Computed values

When Ag2 Cd1 Se3 Si1 Te1 (#8) is calculated with r2SCAN, the effective mass of electrons is 0.11 m_e.
We ran PBEsol on Al1 Bi1 H1 Rb1 (#160) and found that its effective mass of electrons is 0.06 m_e.
When Cu1 Nb1 S3 (#12) is calculated with r2SCAN (remark: doubtful: the gap is so narrow that the bands may be inverted), the effective mass of electrons is 0.61 m_e.
When Cu2ZnGeS2Se2 (P1) (on the lattice of Cu2ZnSnS2Se2) is calculated with r2SCAN, the effective mass of electrons is 0.10 m_e.